Crystal; Symmetry; Case; Functional; Remark; Result
an isolated pair of neutral Mn and Pd atoms; -; lowest electronic state found, spin-unrestricted; scalar-relativistic r2SCAN; -; "N↑ − N↓ at 1.3 Å separation 1; N↑ − N↓ at 1.4 Å separation 5; N↑ − N↓ at 1.5 Å separation 5; N↑ − N↓ at 1.6 Å separation 5; N↑ − N↓ at 1.8 Å separation 5; N↑ − N↓ at 2 Å separation 5"
a-C:H (36 at.% H, C96H54); -; one CH4 molecule, at one cell's bottleneck, in a ring of 28 C atoms, centred 1.35 Å from the nearest atom of the undisturbed glass, closest contact H to H 1.75 Å, at the transition state; r2SCAN+rVV10; the glass is a bond-switching model; "13th largest harmonic wavenumber of the guest species with the host immobilized 360 1/cm; 14th largest harmonic wavenumber of the guest species with the host immobilized 270 1/cm"
Ge(100)-2×1 surface saturated with H–Ge–Ge–OH dimers, all oriented the same way within a row; -; adsorbed product of the step O-H* + Hf(NMe2)4 → O-Hf(NMe2)3* + HNMe2, adsorbed at a surface density of 0.78 × 10¹⁴ per cm²; r2SCAN on r2SCAN+rVV10 geometries; the product may have lower forms; adsorbate-induced vacuum level shift relative to the adsorbate-free surface -0.40 eV
hydroxylated (-111) surface of monoclinic HfO2 with 2.3 terminal and 2.3 bridging OH groups per nm²; -; "surface O atom (bonded to 2 Hf, and to C of the adsorbate; 0.7 Å below the adsorbate-free surface's top heavy atom) beside intact adsorbed Mo(CO)6, adsorbed at a surface density of 0.76 × 10¹⁴ per cm²"; PBEsol ΔSCF on r2SCAN+rVV10 geometries; "its lab check passed, but had no case like this; a bond of the surface opens"; "O 1s core-level binding energy (CLBE, from the surface's pre-adsorption vacuum level, aligned to one measured peak) 536.77 eV; binding energy offset of the oxygen 1s photoemission peak from the substrate's own peak 1.42 eV"
scandium trialuminide; Pm-3m; Cu3Au-type (L1_2), tensile loading in the [110] direction, zero transverse and shear stresses; RPBE; not checked against measurements; engineering strain corresponding to the ideal tensile strength 17.5 %
hydroxylated m-ZrO2(-111) surface (4.5 bridging OH/nm²); -; "MoO2Cl2 adsorbed on a full inhibitor layer of trimethoxy(propyl)silane (bound by Si(nPr)(OMe)3 + H* → SiC5H13O2* + CH4O; 2.3 per nm²), 1.33 nm² supercell"; optB88-vdW//r2SCAN+rVV10; "not checked against measurements; includes a rearrangement of the surface"; energy of molecular adsorption, with negative values meaning bound -0.38 eV
gas-phase dissociation SiF3(NHtBu)⁺ → SiF2(NHtBu) + F⁺; -; -; ωB97M-V//ωB97X-D3(BJ); not checked against measurements; fragmentation energy at 0 K 15.28 eV
non-crystalline In–Ga–Zn oxide with [In]:[Ga]:[Zn] = 1:2:1; -; "Zn atom (bonded to 4 O; to 5 O without the defect; 3.16 Å from the defect) at an O vacancy holding one H (charge +1; as H on metal; the missing O was bonded to 1 In and 2 Ga; nearest metals Ga at 1.9 Å, In at 2.0 Å, Ga at 2.9 Å, In at 3.1 Å and Zn at 3.3 Å)"; r2SCAN; "not checked against measurements; a learned potential made the glass; includes a lasting rearrangement of the glass; without the cell's charged background, about 0.2 eV higher per unit of positive charge; with the core hole its sign may differ"; "initial-state chemical shift of the Zn 1s binding energy from its mean in the defect-free film 0.43 eV; defect-induced initial-state shift in the Zn 1s binding energy of the same atom 0.41 eV"